Computed values

- the reaction RuH(PF3)3* → RuH(PF3)2* + PF3* on Ru(0001): harmonic transition-state theory on r2SCAN+rVV10//rev-vdW-DF2 (remark: the same calculation in rev-vdW-DF2 missed its lab check on barriers; a bond is so stretched that an adsorbate may be little more than its pieces; a ligand is bound by another atom than usual; an earlier saddle may be higher) log10 of the reverse rate constant in s⁻¹ at 300 °C, per site at unit coverages 5.9
- dissociation of adsorbed BH<sub>2</sub>OC(CF<sub>3</sub>)(CHC(CF<sub>3</sub>)(O)) into adsorbed BHOC(CF<sub>3</sub>)(CHC(CF<sub>3</sub>)(O)) and an adsorbed H atom on the (111) surface of Ir: harmonic transition-state theory on RPBE//rev-vdW-DF2 (remark: the saddle has no imaginary mode on a rigid slab; the barrier may be too low, as DFT didn't follow the whole path; the barrier may be far too high, as the path may not begin at the reactant's lowest pose) log10 of the reverse rate constant in s⁻¹ at 300 °C, per site at unit coverages 4.6, log10 of the reactive sticking coefficient at 300 °C -11.5
- SiN* → N* + Si* on the Si-terminated (10-12) surface of NbSi<sub>2</sub>: harmonic transition-state theory on rev-vdW-DF2 (remark: this method missed its lab check on barriers; the surface itself rearranges) log10 of the reverse rate constant in s⁻¹ at 300 °C, per site at unit coverages 7.3
- loss of one Cl atom from adsorbed WOCl<sub>4</sub> to the surface, forming WOCl<sub>3</sub>* and Cl*, on Si-terminated WSi<sub>2</sub>(112) in the tetragonal phase: harmonic transition-state theory on RPBE//rev-vdW-DF2 (remark: the surface itself rearranges; the barrier may be too low, as DFT didn't follow the whole path; the saddle is mainly another motion than the bond's breaking) log10 of the reverse rate constant in s⁻¹ at 300 °C, per site at unit coverages 0.5
- surface reaction MoF<sub>6</sub>(ads) + SiH<sub>3</sub>(ads) → MoF<sub>5</sub>(ads) + SiH<sub>3</sub>F(ads) on Mo(321): harmonic transition-state theory on RPBE//rev-vdW-DF2 (remark: only an estimate, as no saddle converged; a reactant or product has no intact minimum) log10 of the reverse rate constant in s⁻¹ at 300 °C, per site at unit coverages -4.0
- the reaction SiH2* → SiH* + H* on Ni(111): harmonic transition-state theory on RPBE//rev-vdW-DF2 log10 of the reverse rate constant in s⁻¹ at 300 °C, per site at unit coverages 10.7
- PH<sub>2</sub>* → PH* + H* on the Si-terminated (10-11) surface of hexagonal MoSi<sub>2</sub>: harmonic transition-state theory on optB88-vdW//rev-vdW-DF2 (remark: the same calculation in rev-vdW-DF2 missed its lab check on barriers; the saddle is mainly another motion than the bond's breaking) log10 of the reverse rate constant in s⁻¹ at 300 °C, per site at unit coverages 7.2
- the reaction Ti(CH3C(CH3)O)* → Ti* + CH3C(CH3)O* on Si-terminated C49-TiSi2(021) (axes a < c < b): harmonic transition-state theory on rev-vdW-DF2 (remark: this method missed its lab check on barriers; the surface itself rearranges; the saddle has no imaginary mode on a rigid slab) log10 of the reverse rate constant in s⁻¹ at 300 °C, per site at unit coverages 7.4
- acac* + NH<sub>3</sub>* → Hacac* + NH<sub>2</sub>* on Rh(211), Hacac: acetylacetone (enol), acac: acetylacetonate: harmonic transition-state theory on optB88-vdW//rev-vdW-DF2 (remark: the same calculation in rev-vdW-DF2 missed its lab check on barriers) log10 of the reverse rate constant in s⁻¹ at 300 °C, per site at unit coverages 4.8
- transformation of surface-bound Ti(NH)I<sub>3</sub> into surface-bound Ti(HI)NI<sub>2</sub> on the nitrogen/titanium-terminated (100) face of TiN: harmonic transition-state theory on r2SCAN+rVV10//rev-vdW-DF2 (remark: the same calculation in rev-vdW-DF2 missed its lab check on barriers; a bond is so stretched that an adsorbate may be little more than its pieces) log10 k<sub>r</sub> (s⁻¹) for the reverse reaction at 300 °C 10.7
- *SiH<sub>3</sub>N(C(CH<sub>3</sub>)(NCH<sub>3</sub>))(CH<sub>3</sub>) → *Me-amd + *SiH<sub>3</sub> over Cu(111), Me-amd: N,N'-dimethylacetamidinate: harmonic transition-state theory on RPBE//rev-vdW-DF2 (remark: it probably has a faster way to split) log10 of the reverse rate constant in s⁻¹ at 300 °C, per site at unit coverages 3.6, log10 of the reactive sticking coefficient at 300 °C -18.3
- the reaction CH3C(O)CHC(CH2)O* → CH3CCHC(CH2)O* + O* on Co/Si-terminated CoSi(100) precovered with 15.4 Si per nm², 1.17 nm² cell: harmonic transition-state theory on RPBE//rev-vdW-DF2 (remark: the surface itself rearranges; the layer rearranges into a higher form than its reference, and a lower one may exist) log10 of the reverse rate constant in s⁻¹ at 300 °C, per site at unit coverages -3.4
- reaction ZrI4* + SiCl3* → ZrI3* + SiCl3I* on Si-terminated ZrSi2(021) (axes c < a < b): harmonic transition-state theory on rev-vdW-DF2 (remark: this method missed its lab check on barriers; close to its periodic image, so may depend on the cell's size; a lower minimum than the products' lies just after the saddle) log10 of the reverse rate constant in s⁻¹ at 300 °C, per site at unit coverages 12.8
- NH<sub>3</sub>* + Cl* → NH<sub>2</sub>* + HCl* on γ-TiAl(110) (Al termination): harmonic transition-state theory on RPBE//rev-vdW-DF2 log10 of the reverse rate constant in s⁻¹ at 300 °C, per site at unit coverages 8.2
- SiI* → I* + Si* on the Si-terminated (10-12) surface of TaSi<sub>2</sub>: harmonic transition-state theory on rev-vdW-DF2 (remark: this method missed its lab check on barriers; the surface itself rearranges; the saddle is mainly another motion than the bond's breaking) log10 of the reverse rate constant in s⁻¹ at 300 °C, per site at unit coverages 6.1
- AlI<sub>3</sub>* + CoCl<sub>2</sub>* → AlClI<sub>3</sub>* + CoCl* step on the (110) surface of CoAl with mixed Al/Co termination: harmonic transition-state theory on RPBE//rev-vdW-DF2 (remark: the program warned about an electronic state; close to its periodic image, so may depend on the cell's size; only an estimate, as no saddle converged) log10 of the reverse rate constant in s⁻¹ at 300 °C, per site at unit coverages 7.5